compound; space group; theory; remark; ΔE_mix vs. C2 BaAgAuSnSe4 and C2 SrAgAuSnSe4 [meV per atom]
Ag2Au2BaSe8Sn2Sr; P2; rev-vdW-DF2; doubtful: it includes the strain energy of another functional's geometry; -0.392